{"compound": "thermal ALD of Ru on Ru(0001) from Ru(acac)2(CO)2, then chd", "system": "doses: 10 Pa for 2 s then 100 Pa for 10 s, with 5 s purges, acac: acetylacetonate, chd: 1,3-cyclohexadiene", "method": "a mean-field microkinetic model on RPBE//rev-vdW-DF2 (worse than guessing on published processes)", "remark": "this model missed its lab check; the model has no sink for the precursor's carbon, so any that stays limits growth; no growth of Ru, with solid C favoured; that may be false, as this functional puts deposition too far uphill", "net per-cycle Ru growth at 200 °C [atoms/nm²]": 0.00, "net per-cycle Ru growth at 300 °C [atoms/nm²]": 0.00, "net per-cycle Ru growth at 400 °C [atoms/nm²]": 0.00}